First-principles data

compound & symmetry & functional & compression modulus [GPa] \\
\hline
cubic V-Mn-Al compound V₃Mn₄Al & No. 229 & DFT (r2SCAN) & 103 \\